orthorhombic GaZr3O in #63, neutral gallium vacancy, 30 atoms per supercell / r2SCAN / mean outward displacement of first-shell atoms from the defect site -0.028 angstrom / max. displacement of host atoms 0.095 angstrom
rhombohedral GaScO3 in #146, neutral gallium self-interstitial, 40 atoms per supercell / DSH / calculated widest gap in the density of states around EF 2.862 eV / calculated electronic gap between occupied and empty levels 2.618 eV / M_tot per cell 1 μ_B / largest atomic spin magnetic moment 0.109 μ_B
rhombohedral Cu2AgSr(11-20) surface in #160, film thickness 8.6 Å / LDA / E_vac − EF 3.25 eV
monoclinic PtZrSSe3 in #8, isolated sheet, 1 monolayer / rVV10 (remark: doubtful) / direction-averaged hole mass mh (harmonic mean) 0.369 m₀
orthorhombic Zn5Au6Mg in #71 / SevenNet-l3i5 (machine-learned potential) (remark: doubtful: it relaxed to a cell whose proportions differ from the given one's by over 8%) / volume per atom 16.5 Å3/atom
monoclinic ordered Y2Te0.5S0.5Se2 in #8 / r2SCAN / volume per atom 29.3 Å3/atom
orthorhombic AlNi5 in #65, nickel-site gold (site 2 of 3), on 1 of 30 sublattice sites / AM05 / D(E) averaged from about 0.4 eV below to about 0.4 eV above EF 1.280 states/eV per atom / spin polarization P close to the Fermi level -21.67 % / M_tot per cell 6.182 μ_B / largest atomic spin magnetic moment 0.252 μ_B
rhombohedral ZnCu2RuY4(11-20) surface in #166, film thickness 4.9 Å / r2SCAN / calculated E_gap 0.00 eV
monoclinic InCuPd4 in #12 / r2SCAN / D(E) averaged from about 0.4 eV below to about 0.4 eV above EF 0.480 states/eV per atom
orthorhombic Hf2MgO5(001) surface in #63, film thickness 10.4 Å / r2SCAN / specific surface energy 1.93 J/m2
tetragonal MgCs2I4 in #139, neutral magnesium vacancy, 35-atom supercell, referenced to the pure elements / r2SCAN+rVV10 (remark: doubtful: it includes the strain energy of another functional's geometry) / energy of formation 5.11 eV
cubic GaNaK2H6 in #225 / PET-OMAD-S (machine-learned potential) / Voigt-Reuss-Hill Poisson ratio ν_VRH 0.183 / longitudinal sound velocity vl (polycrystalline) 4.788 km/s / transverse acoustic velocity vT in polycrystalline form 2.983 km/s / Debye temperature (elastic) 416.7 K
orthorhombic SnCs2BrCl3I2 in #42 / PBEsol / maximum zone-centre phonon frequency ω_max of the modelled cell 272.4 cm^-1 / Cs2SnBr4I2–Cs2SnCl4I2 mixing energy (I4/mmm endmembers as reference) 1.775 meV atom⁻¹
polar orthorhombic zirconium dioxide, zirconium-site calcium, on 1 of 8 sublattice sites / PBEsol / M_tot per cell 2 μ_B / largest atomic spin magnetic moment 0.368 μ_B
monoclinic Zr8N7 in #12, neutral nitrogen self-interstitial, 30 atoms per supercell / OFR2 / D(E) averaged from about 0.4 eV below to about 0.4 eV above EF 0.345 states/eV per atom
tetragonal SnMgNa2Se4 in #82 / PBEsol / unit-cell parameter a 6.895 angstrom / c 9.646 angstrom / crystallographic density Dx 3.656 g cm⁻³ / average nearest-neighbor distance 2.634 angstrom / minimum interatomic distance 2.537 angstrom
Ruddlesden-Popper Fe2Sr3O6, iron-site cadmium, on 1 of 8 sublattice sites / r2SCAN (remark: not the ground state) / energy of substitution 1.31 eV
rhombohedral TaTiC in #160 / PBEsol+DMFT / max. long-lived d moment (PM state) 0.098 μ_B / largest instantaneous d-electron local moment 1.558 μ_B
Ta9Nb2 in C2/m, (110) surface, 8.9 Å film / LDA / E_vac − EF 4.34 eV
monoclinic Al4CuPt(001) surface in #12, film thickness 14.1 Å / SG4 (remark: doubtful: it includes the strain energy of another functional's geometry) / specific surface energy 1.97 J/m2
monoclinic HgTl2Br4(001) surface in #12, film thickness 22.2 Å / BEEF-vdW (remark: doubtful: it includes the strain energy of another functional's geometry) / specific surface energy 0.09 J/m2
hexagonal Ni3W(0001) surface in #194, film thickness 6.3 Å / PBEsol / D(E) averaged from about 0.2 eV below to about 0.2 eV above EF 0.698 states/eV per atom
AlB2-type chromium diboride, chromium-site tin, 5.56% Sn doping / r2SCAN / unit-cell parameter a 2.989 angstrom / c 3.124 angstrom / mean distance between the dopant and its 12 nearest neighbours 2.412 angstrom / ΔV_atom/V_atom 2.817 %
chalcopyrite zinc germanium arsenide, zinc-site iron, on 1 of 8 sublattice sites / PBEsol+DMFT / max. long-lived d moment (PM state) 3.759 μ_B / largest instantaneous d-electron local moment 3.826 μ_B